Simulation summary

Within LAK on r2SCAN geometries, a Ga atom (bonded to 4 O; 3.58 Å from the defect) at interstitial H (charge +1; as a hydroxyl; nearest metals Ga at 2.5 Å, Zn at 2.7 Å, In at 2.8 Å, Ga at 3.4 Å and Ga at 3.4 Å) in non-crystalline In–Ga–Zn oxide with [In]:[Ga]:[Zn] = 1:3:2 (remark: such values missed their lab check; a learned potential made the glass) is found to have a quadrupole coupling C_Q of ⁷¹Ga of 20.7 MHz.
loss of OAc from gas-phase Ga(OAc)2⁺ to form Ga(OAc)⁺ was studied in ωB97M-V//ωB97X-D3(BJ) (remark: not checked against measurements), where its dissociation energy at 0 K equals 4.86 eV.
Within RPBE//rev-vdW-DF2, the reaction C2H2* → 2 CH* on Al-terminated Al3Ti(110) (remark: not checked against measurements) is found to have a reaction energy (each species adsorbed separately) of 0.27 eV.
an isolated neutral H–I atom pair (lowest electronic state found) was studied in scalar-relativistic r2SCAN, where its highest occupied orbital energy (0.6 Å apart) equals -7.91 eV, its highest occupied orbital energy (0.7 Å apart) equals -7.70 eV, its highest occupied orbital energy (0.8 Å apart) equals -7.53 eV, its highest occupied orbital energy (0.9 Å apart) equals -7.41 eV, its highest occupied orbital energy (1 Å apart) equals -7.33 eV and its highest occupied orbital energy (1.1 Å apart) equals -7.27 eV.
Within CCSD(T)//ωB97X-D3(BJ), electron-impact dissociative attachment of SiH2(OH) gas forming SiH(OH) and H⁻ (remark: not checked against measurements) is found to have a thermochemical threshold energy at 0 K of 1.62 eV.
Within PBEsol + Boltzmann transport with a constant mean free path, BaCuSn2 (space group Cmcm) (r2SCAN structure, axes c < a < b) (remark: not checked against measurements) is found to have a transverse orbital magnetoresistance Δρ/ρ (averaged over three axes, with field times mean free path at 100 T nm) of 4.0 %, a transverse orbital magnetoresistance Δρ/ρ (averaged over three axes, with field times mean free path at 1000 T nm) of 86 %, a longitudinal orbital magnetoresistance Δρ/ρ (averaged over three axes, with field times mean free path at 100 T nm) of 1.7 % and a longitudinal orbital magnetoresistance Δρ/ρ (averaged over three axes, with field times mean free path at 1000 T nm) of 22 %.
Within r2SCAN meta-GGA, an O atom (bonded to 3 In and 1 Zn at 1.96 to 2.24 Å) in non-crystalline In–Ga–Zn oxide with [In]:[Ga]:[Zn] = 10:1:1 (defect-free, quenched sample 1) (remark: such values missed their lab check; a learned potential made the glass) is found to have a quadrupole coupling C_Q of ¹⁷O of -1.69 MHz and a field-gradient asymmetry η of 0.26.
monoclinic P21/c HfO2 co-doped with Al (3.12%) and Nb (3.12%) on the cation sublattice (stress-free, one quasi-random Hf30AlNbO64 cell) was studied in r2SCAN+rVV10, where its mean static permittivity (at fixed strain) equals 17.8, its lowest principal static permittivity (at fixed strain) equals 14.6, its middle principal static permittivity (at fixed strain) equals 18.6 and its highest principal static permittivity (at fixed strain) equals 20.3.
Within HSE06 on r2SCAN+rVV10 geometries, antipolar orthorhombic Pbca HfO2 with a silicon cation fraction of 6.25% (clamped to the polar phase's (001) plane at -3% biaxial strain, in its own lowest orientation, one quasi-random Hf30Si2O64 cell) (remark: not checked against measurements) is found to have a highest filled level relative to the polar Pca21 film's (aligned at the anions) of 0.07 eV and a lowest empty level relative to the polar Pca21 film's (aligned at the anions) of -0.30 eV.
Within r2SCAN meta-GGA, Pt_i diffusion in TiAlN2 (space group I41/amd) (an ordered alloy) (remark: not checked against measurements) is found to have a migration barrier (along [100]) of 2.13 eV, a migration barrier (in all three dimensions) of 2.51 eV and a solution energy at the highest saddle (against bulk Pt) of 11.68 eV.
Within r2SCAN ΔSCF on r2SCAN+rVV10 geometries, a Si atom (bonded to 3 H and N, and to 3 Mo of the surface) of intact adsorbed SiH3(NiPr2) on clean Mo(110) (coverage 0.89 per nm²) (remark: not checked against measurements; at best metastable, as a reacted form is lower) is found to have a core-level Si 2p3/2 binding-energy shift (relative to Si bonded to 3 H and N in gaseous SiH3(NiPr2), after adding the adsorbate-free surface's work function) of -1.40 eV, an initial-state part of the Si 2p3/2 shift (relative to Si bonded to 3 H and N in gaseous SiH3(NiPr2), after adding the adsorbate-free surface's work function) of 1.59 eV and a final-state (screening) part of the Si 2p3/2 shift (relative to Si bonded to 3 H and N in gaseous SiH3(NiPr2), after adding the adsorbate-free surface's work function) of -2.99 eV.
Within B2GP-PLYP-D3(BJ)//ωB97X-D3(BJ), ion-pair production in the gas phase (e + PbS2 → PbS⁺ + S⁻ + e) (remark: not checked against measurements) is found to have a thermochemical threshold energy at 0 K of 8.53 eV.
Within r2SCAN meta-GGA, the Sb_Si–H_i complex in diamond cubic Si (space group Fd-3m) (charge 0, C3v symmetry, local vibrational mode: the highest of 2, mainly a stretch of Si-H) is found to have a share of the mode's kinetic energy (on the defect's H) of 0.98, a share of the mode's kinetic energy (on a Si 1.56 Å from the defect's H) of 0.02 and an angle of the motion from a ⟨111⟩ direction (for the defect's H) of 0 degrees.
The reaction SiMe3(NMe2) → C5H14NSi* + H* (by C-H scission; SiMe3(NMe2) = (dimethylamino)trimethylsilane) on bare TiC(100) surface (1.21 nm² cell, gas at 10 Pa) was studied in transition-state theory on rev-vdW-DF2//r2SCAN+rVV10 (remark: this method missed its lab check on sticking probabilities; with estimated vibrations), where its log10 of the rate constant of the reaction from the adsorbed state in s⁻¹ (250 °C) equals 1.1.
Within r2SCAN meta-GGA, the Ti_Hf–H_i complex in monoclinic HfO2 (in its lowest form at each charge) (remark: the supercell may bias an open shell's anisotropy; not checked against measurements) is found to have a slope of the formation energy with tensile biaxial strain in the (001) plane (charge 0) of -3 meV/% and a slope of the formation energy with tensile strain under uniaxial stress along [100] (charge 0) of -11 meV/%.
The reaction N-H* + Ru(EtCp)2 → N-Ru(EtCp)* + EtCpH (first ligand exchange) on (0001) surface of β-Si3N4 covered by 6.0 NH2 and 6.0 NH per nm² (1.50 nm² cell) was studied in transition-state theory on r2SCAN+rVV10 (remark: this method missed its lab check on barriers), where its log10 of the rate constant of crossing the barrier in s⁻¹ (from the adsorbed state, 100 °C) equals -25.1, its log10 of the rate constant of crossing the barrier in s⁻¹ (from the adsorbed state, 200 °C) equals -17.1, its log10 of the rate constant of crossing the barrier in s⁻¹ (from the adsorbed state, 300 °C) equals -12.0 and its log10 of the rate constant of crossing the barrier in s⁻¹ (from the adsorbed state, 400 °C) equals -8.3.
the gas-phase reaction Ta(OMe)5 → TaH(OMe)4 + HCHO was studied in ωB97M-V//PBE0-D3(BJ) (remark: not checked against measurements; the saddle lies below the separated products), where its activation enthalpy at 298 K (one step) equals 199.6 kJ/mol, its Gibbs energy of activation at 298 K and 1 bar (one step) equals 198 kJ/mol, its Gibbs energy of activation at 500 K and 1 bar (one step) equals 198 kJ/mol and its Gibbs energy of activation at 700 K and 1 bar (one step) equals 197 kJ/mol.
A substitutional vanadium impurity at the In site in ZnInGaO4 (space group R3m) (with the pure elements as reservoirs) was studied in rev-vdW-DF2 with HSE06 band edges (remark: not checked against measurements), where its formation energy with Fermi level in mid gap equals -2.55 eV and its most stable charge with Fermi level in mid gap equals 2 e.
Within transition-state theory on optB88-vdW//r2SCAN+rVV10, the reaction Ru(tmm)(CO)3 → Ru(tmm)(CO)2* + CO* (Ru(tmm)(CO)3 = tricarbonyl(trimethylenemethane)ruthenium) at a full inhibitor layer of thiophene (bound by thiophene → C4H4S*; 2.5 per nm²) on bare Ru(0001) (1.57 nm² cell, gas at 10 Pa) (remark: not checked against measurements; an unconfirmed saddle; the product can fall back, so it assumes a further step that takes 1 s; with estimated vibrations) is found to have a log10 of the net rate per site in s⁻¹, ignoring competing reactions (150 °C) of 0.4, a log10 of the net rate per site in s⁻¹, ignoring competing reactions (250 °C) of 0.0 and a log10 of the net rate per site in s⁻¹, ignoring competing reactions (350 °C) of -1.7.
Within ωB97M(2)//PBE0-D3(BJ), the gas-phase reaction Hf(NEt2)4 + HF → HfF(NEt2)3 + HNEt2 (remark: not checked against measurements) is found to have a reaction enthalpy at 298 K of -124.5 kJ/mol.
A Zn atom (bonded to 3 O at 1.86 to 2.18 Å) in non-crystalline In–Ga–Zn oxide with [In]:[Ga]:[Zn] = 3:1:2 (defect-free, quenched sample 3) was studied in HSE06 on r2SCAN geometries (remark: such values missed their lab check; a learned potential made the glass), where its quadrupole coupling C_Q of ⁶⁷Zn equals -47.1 MHz.
The reaction Si-N + H2O → Si-OH + H-N of one molecule with one Si-N bond in non-crystalline Hf2Si2O5N2 (at one 1.78 Å bond picked for a low transition state and for a low product, with the attacked Si bonded to 3 O and 1 N, and the leaving N to 3 Si at angles of 116° and 120° to the bond) was studied in r2SCAN+rVV10 (remark: not checked against measurements; a learned potential made the glass; the search is unsure in glasses with a metal), where its energy of the molecule beside the bond before it reacts (relative to the free gas and the empty glass) equals -0.45 eV.
Within harmonic transition-state theory on optB88-vdW//rev-vdW-DF2, CH3NHCH* -> CH3NHC* + H* on RhSi(011) with the MnP structure, Si-terminated, in the b < a < c setting (remark: the same calculation in rev-vdW-DF2 missed its lab check on barriers) is found to have a log10 of the forward rate constant in s⁻¹ (200 °C) of -1.3, a log10 of the forward rate constant in s⁻¹ (300 °C) of 1.2, a log10 of the forward rate constant in s⁻¹ (400 °C) of 3.0 and a log10 of the backward rate constant in s⁻¹ (300 °C, per site at unit coverages) of 5.2.
pyridine adsorbed on bare bixbyite In2O3(111) (coverage 0.56 per nm², intact) was studied in r2SCAN+rVV10, where its net Bader charge on the adsorbate equals 0.08 e and its vacuum level shift on adsorption equals -0.66 eV.
the gas-phase dissociative ionization e⁻ + FeBr(CO) → Fe(CO)⁺ + Br + 2 e⁻ was studied in PBE0-D3(BJ)//ωB97X-D3(BJ) (remark: not checked against measurements), where its thermochemical threshold energy at 0 K equals 10.99 eV.
a t-Hf0.5Zr0.5O2 (110) slab in vacuum (P42/nmc, 6 cation layers) (indexed on a 3.6 × 3.6 × 5.2 Å cell, Hf and Zr in alternate planes, 2×1 cell, bare, held to its symmetry) was studied in one-shot HSE06 on r2SCAN+rVV10 orbitals and geometries (remark: not checked against measurements; keeps its phase only while its symmetry is held; the k-mesh can miss a band edge), where its electron affinity (from the bulk band edge, mean of both faces) equals 2.85 eV.
P_Si in hafnon (HfSiO4) (charge 0, spin 1/2, about C2 symmetry, nucleus: Si with 4 O at 1.62 to 1.63 Å, 5.5 Å from the atom with the most spin, mean of 2 alike) was studied in DD-PBE0 on HSE06 geometries (remark: this charge is never the stable one), where its net spin on the atom (in its Voronoi cell) equals 0.001 electrons.
Within RPBE-D3//r2SCAN+rVV10, AlMe2Cl adsorbed on bare tetragonal SrTiO3(001), TiO2-ended (coverage 0.83 per nm², intact) (remark: not checked against measurements; partly dissociated, with a bond stretched by over 18%; the real surface's reconstruction is left out; at best metastable, as a reacted form is lower in r2SCAN+rVV10) is found to have an adsorption energy (against half a free [AlMe2Cl]2 molecule) of -1.73 eV.
the reaction SiH4* + Cl* → SiH3* + HCl* on Si-terminated Mo3Si(110) was studied in optB88-vdW//rev-vdW-DF2 (remark: not checked against measurements), where its reaction energy (each species adsorbed separately) equals 1.08 eV.
The reaction Si-C + H2O → Si-OH + H-C of one molecule with one Si-C bond in CH2-bridged OSG (SiCOH) with CH2 at 25% of the bridging sites (modeled as Si32C16O48H32) (at one 1.86 Å bond picked as typical, with the attacked Si bonded to 2 O and 2 C, and the leaving C to 2 H and 2 Si at angles of 108°, 110° and 118° to the bond, in the product) was studied in r2SCAN+rVV10 (remark: the glass is a bond-switching model), where its Bader charge of the attacked Si equals 3.13 e, its Bader charge of the leaving C equals -0.77 e, its Bader charge of the molecule's O equals -1.44 e and its Bader charge of the transferred H equals 0.03 e.
Zn/Zr co-substituted wurtzite GaN with cation-site fractions of 16.7% Zn and 16.7% Zr ((0001) film at -2% biaxial strain, one quasi-random Ga32Zn8Zr8N48 cell) was studied in GGA-PBEsol (remark: the same calculation in HSE06 missed its lab check), where its calculated band gap (counting any defect levels) equals 1.35 eV.
dissociation of adsorbed WOF4 into WF4* and O* on Si-terminated t-WSi2(112) (tetragonal) was studied in rev-vdW-DF2 (remark: this method missed its lab check; a lower path, on which other bonds change too, may exist; only an estimate, as no saddle converged), where its activation barrier from the adsorbed reactant equals 1.37 eV and its energy of the transition state relative to the gas-phase reactant equals 0.81 eV.